ordered Mg₀.₅Zn₀.₅Se (No. 31), mobile electrons | HSE06 + SOC | 600 K Seebeck coefficient when doped to 1e+18 carriers per cubic centimeter: -360 μV K⁻¹ | 600 K Seebeck coefficient when doped to 1e+19 carriers per cubic centimeter: -175 μV K⁻¹ | 600 K Seebeck coefficient when doped to 1e+20 carriers per cubic centimeter: -53 μV K⁻¹
ZrMn₂Ba₃O₉ (No. 194) | r2SCAN+U | single-axis rms displacement u_rms (Ba, 0 K): 0.035 Å | single-axis rms displacement u_rms (Mn, 0 K): 0.034 Å | single-axis rms displacement u_rms (Zr, 0 K): 0.031 Å | single-axis rms displacement u_rms (O, 0 K): 0.056 Å
K4Ru(NO2)6 (R-3) | r2SCAN meta-GGA | single-axis rms displacement u_rms (K, 0 K): 0.066 Å | single-axis rms displacement u_rms (Ru, 0 K): 0.038 Å | single-axis rms displacement u_rms (N, 0 K): 0.057 Å | single-axis rms displacement u_rms (O, 0 K): 0.075 Å
Ta₂La₂O₇F₂ (No. 12) | r2SCAN meta-GGA | phonon frequency ω of the mode with the highest Raman intensity: 55 cm⁻¹ | area % of the strongest Raman peak: 23 | absolute Raman scattering efficiency of the strongest line: 180 ×10⁻⁹ per cm per sr | combined scattering efficiency of all Raman-active modes: 810 ×10⁻⁹ per cm per sr | ⟨ε∞⟩: 4.07